DFT results

## Hf2N2O [C2/c, no. 15], -1% biaxial strain in the (001) plane
HSE06 results
calculated band gap: 3.2 eV

## Ge6SeTe5 [Cm, no. 8], +1% biaxial strain in the (001) plane
PBEsol results
calculated band gap: 0.4 eV